{"formula": "heavily Sn-doped 4H-SiC (P6_3mc) with 2.78% substitution on the Si sublattice (1.3×10²¹ cm⁻³)", "case": "periodic array of neutral dopants, site beside 4 C (hexagonal), at the undoped r2SCAN lattice, site symmetry 3m, no spin-orbit coupling", "xc": "LAK on r2SCAN geometries", "remark": "not checked against measurements; another form is close in energy, and other methods may prefer it", "theoretical gap between the doped cell's filled and empty bands (at the sampled k-points) [eV]": 2.967}
{"formula": "heavily Sn-doped 4H-SiC (P6_3mc) with 6.25% substitution on the Si sublattice (3.0×10²¹ cm⁻³)", "case": "periodic array of neutral dopants, site beside 4 C (hexagonal), at the undoped r2SCAN lattice, site symmetry 3m, no spin-orbit coupling", "xc": "HSE06 on r2SCAN geometries", "remark": "not checked against measurements; another form is close in energy, and other methods may prefer it; other states lie between the host-like edges", "theoretical gap between the doped cell's filled and empty bands (at the sampled k-points) [eV]": 2.901}
{"formula": "Ge:C (Fd-3m, [C] = 8.1×10²⁰ cm⁻³, 1.85% of Ge sites)", "case": "periodic array of neutral dopants, at the undoped r2SCAN lattice, no spin-orbit coupling, conduction band edge taken at L", "xc": "r2SCAN meta-GGA", "remark": "not checked against measurements; a negative gap means that bands overlap; the doped cell is a semimetal", "theoretical gap between the doped cell's filled and empty bands (at the sampled k-points) [eV]": -0.011}
{"formula": "heavily Ge-doped 4H-SiC (P6_3mc) with 2.08% substitution on the C sublattice (1.0×10²¹ cm⁻³)", "case": "periodic array of neutral dopants, site beside 4 Si (quasi-cubic), at the undoped r2SCAN lattice, site symmetry 3m, no spin-orbit coupling", "xc": "HSE06 on r2SCAN geometries", "remark": "not checked against measurements; another form is close in energy, and other methods may prefer it; other states lie between the host-like edges", "theoretical gap between the doped cell's filled and empty bands (at the sampled k-points) [eV]": 2.704}
{"formula": "In2O3 (Ia-3) with Tl on 6.25% of the In sites (1.9×10²¹ cm⁻³)", "case": "periodic array of neutral dopants, site beside 6 O, at the undoped r2SCAN lattice, site symmetry 2, no spin-orbit coupling", "xc": "HSE06 on r2SCAN geometries", "remark": "not checked against measurements; another form is close in energy, and other methods may prefer it; other states lie between the host-like edges", "theoretical gap between the doped cell's filled and empty bands (at the sampled k-points) [eV]": 2.346}
{"formula": "monoclinic β polymorph of Ga2O3 (C2/m) with Ga-site Sb doping (site fraction 4.17%, dopant density 1.6×10²¹/cm³)", "case": "periodic array of neutral dopants, site beside 6 O, at the undoped r2SCAN lattice, site symmetry m, no spin-orbit coupling", "xc": "LAK on r2SCAN geometries", "remark": "not checked against measurements; another form is close in energy, and other methods may prefer it", "theoretical gap between the doped cell's filled and empty bands (at the sampled k-points) [eV]": 1.292}
{"formula": "heavily Sn-doped 4H-SiC (P6_3mc) with 6.25% substitution on the C sublattice (3.0×10²¹ cm⁻³)", "case": "periodic array of neutral dopants, site beside 4 Si (hexagonal), at the undoped r2SCAN lattice, site symmetry 3m, no spin-orbit coupling", "xc": "r2SCAN meta-GGA", "remark": "not checked against measurements; another form is close in energy, and other methods may prefer it; a negative gap means that bands overlap; the doped cell is a semimetal", "theoretical gap between the doped cell's filled and empty bands (at the sampled k-points) [eV]": -0.687}
{"formula": "tetragonal SnO2 (P42/mnm) with 2.08% of the O atoms replaced by S (1.1×10²¹ cm⁻³)", "case": "periodic array of neutral dopants, at the undoped r2SCAN lattice, site symmetry m, no spin-orbit coupling", "xc": "HSE06 on r2SCAN geometries", "remark": "not checked against measurements; another form is close in energy, and other methods may prefer it; other states lie between the host-like edges", "theoretical gap between the doped cell's filled and empty bands (at the sampled k-points) [eV]": 2.343}